Calculated properties

compound & symmetry & system & method & remark & result & experimental value \\
\hline
ordered In$_{0.4}$Ga$_{0.6}$As & R3m & - & PBEsol & - & lowest optical phonon frequency at Γ (imaginary shown as negative) 33.73 cm^-1 & - \\
ordered Al$_{0.5}$In$_{0.5}$ & P4/mmm & - & LDA & - & lowest optical phonon frequency at Γ (imaginary shown as negative) 100.9 cm^-1 & - \\
beta-Y$_2$Si$_2$O$_7$ & - & under uniaxial strain of +0.5% in the [010] direction & PBE & - & lowest optical phonon frequency at Γ (imaginary shown as negative) 109.5 cm^-1 & - \\
MnZnSb$_2$ & P4/nmm & - & PET-OMat-S (machine-learned potential) & not the ground state & lowest optical phonon frequency at Γ (imaginary shown as negative) -66.30 cm^-1 & - \\
ordered Cd$_{0.5}$Zn$_{0.5}$Se & R3m & - & LDA & - & lowest optical phonon frequency at Γ (imaginary shown as negative) 36.74 cm^-1 & - \\
Cu$_5$In$_3$O$_4$ & Cm & - & MACE-MPA-0 (machine-learned potential) & - & lowest optical phonon frequency at Γ (imaginary shown as negative) -82.26 cm^-1 & - \\
B2CS & P3m1 & - & rev-vdW-DF2 & - & lowest optical phonon frequency at Γ (imaginary shown as negative) 212.6 cm^-1 & - \\
Ni3S2 & R32 & -1.5% biaxial strain in the (0001) plane & PBE & - & lowest optical phonon frequency at Γ (imaginary shown as negative) 193.2 cm^-1 & - \\
Pb$_3$S$_2$Se & Immm & - & PBEsol & - & lowest optical phonon frequency at Γ (imaginary shown as negative) 31.16 cm^-1 & - \\
alpha-Li$_3$N & - & biaxially strained by +1% in the (0001) plane, cell otherwise fixed & PBEsol & - & lowest optical phonon frequency at Γ (imaginary shown as negative) -79.12 cm^-1 & - \\
Hf$_2$CaSnO$_6$ & Amm2 & - & SevenNet-l3i5 (machine-learned potential) & - & lowest optical phonon frequency at Γ (imaginary shown as negative) -104.8 cm^-1 & - \\
Ca2CdSnS4 & P4/mmm & - & PET-OMAD-S (machine-learned potential) & - & lowest optical phonon frequency at Γ (imaginary shown as negative) 48.84 cm^-1 & - \\
Mo$_4$N$_3$ & I4/mmm & - & SevenNet-0 (machine-learned potential) & - & lowest optical phonon frequency at Γ (imaginary shown as negative) -142.5 cm^-1 & - \\
AlPS$_4$ & P$\bar{4}$2c & - & PET-MAD-S 1.6+D3(BJ) (machine-learned potential) & - & lowest optical phonon frequency at Γ (imaginary shown as negative) 66.76 cm^-1 & - \\
Ga2SeS & R3m & - & LDA & - & lowest optical phonon frequency at Γ (imaginary shown as negative) 65.21 cm^-1 & - \\
HfSiO$_4$ & Cmmm & - & PET-OMat-S (machine-learned potential) & - & lowest optical phonon frequency at Γ (imaginary shown as negative) 144.8 cm^-1 & - \\
LiPtSi & F$\bar{4}$3m & (001) plane strained biaxially by +3% & r2SCAN & - & lowest optical phonon frequency at Γ (imaginary shown as negative) 236.7 cm^-1 & - \\
rutile HfO$_2$ & P4$_2$/mnm & under uniaxial strain of +3% in the [110] direction & PBEsol & - & lowest optical phonon frequency at Γ (imaginary shown as negative) 94.94 cm^-1; relative permittivity ε$_r$ (electronic contribution, averaged over directions) 4.708; static refractive index n(0) averaged over directions 2.170 & unstrained HfO2 (phase not stated): electronic permittivity 4 (refractive index squared), refractive index 1.95 (infrared) \\
HfGeO$_4$ & P2$_1$/c & - & PBE & - & lowest optical phonon frequency at Γ (imaginary shown as negative) 65.08 cm^-1; relative permittivity ε$_r$ (electronic contribution, averaged over directions) 4.758; static refractive index n(0) averaged over directions 2.181 & - \\
PtNa$_2$O$_6$ & R$\bar{3}$ & - & PET-OMat-S (machine-learned potential) & - & lowest optical phonon frequency at Γ (imaginary shown as negative) 82.41 cm^-1 & - \\
Ni$_3$Y & Pm$\bar{3}$m & - & PBEsol & - & lowest optical phonon frequency at Γ (imaginary shown as negative) 113.0 cm^-1 & - \\
2H-WSe2 & P63/mmc & - & optB88-vdW & - & lowest optical phonon frequency at Γ (imaginary shown as negative) 30.99 cm^-1 & - \\
ordered CsSn$_{0.5}$Ge$_{0.5}$I$_3$ & P4/m & - & PET-OMAD-S (machine-learned potential) & - & lowest optical phonon frequency at Γ (imaginary shown as negative) -92.05 cm^-1 & - \\
ordered Ge$_{0.25}$Si$_{0.75}$ & P2/m & (001) plane strained biaxially by +2.4% & PET-MAD-S 1.6 (machine-learned potential) & - & lowest optical phonon frequency at Γ (imaginary shown as negative) 89.94 cm^-1 & - \\